Calculated properties

HSE06 on r²SCAN geometries gives diamond (Fd-3m) with As on 0.781% of the C sites (1.4×10²¹ cm⁻³) (periodic array of neutral dopants, at the undoped r2SCAN lattice, no spin-orbit coupling) (remark: not checked against measurements) an impurity scattering potential for electrons (rms matrix element times cell volume) at q = 0.88 Å⁻¹ and 0.00 eV from the conduction band edge of 71 eV Å³.
r2SCAN predicts that rutile GeO$_{2}$ (P42/mnm) doped with Zr on 4.17% of the Ge sites (1.5×10²¹ cm⁻³) (neutral dopants arranged periodically, fixed undoped r2SCAN cell, without spin-orbit interaction) (remark: not checked against measurements) has an impurity scattering potential for electrons (rms matrix element times cell volume) at q = 0.73 Å⁻¹ and 1.54 eV from the conduction band edge of 18 eV Å³.
r2SCAN predicts that α-Ga2O3 (R-3c) with Ti on 6.25% of the Ga sites (2.6×10²¹ cm⁻³) (periodic array of neutral dopants, at the undoped r2SCAN lattice, site symmetry 1, no spin-orbit coupling) (remark: not checked against measurements; another form is close in energy, and other methods may prefer it) has an impurity scattering potential for electrons (rms matrix element times cell volume) at q = 0.86 Å⁻¹ and 1.91 eV from the conduction band edge of 24 eV Å³.
HSE06 on r²SCAN geometries gives β-Ga2O3 (C2/m) with Se on 5.56% of the O sites (3.2×10²¹ cm⁻³) (periodic array of neutral dopants, site beside 3 Ga (1 of them tetrahedral), at the undoped r2SCAN lattice, no spin-orbit coupling) (remark: not checked against measurements) an impurity scattering potential for electrons (rms matrix element times cell volume) at q = 0.87 Å⁻¹ and 1.74 eV from the conduction band edge of 14 eV Å³.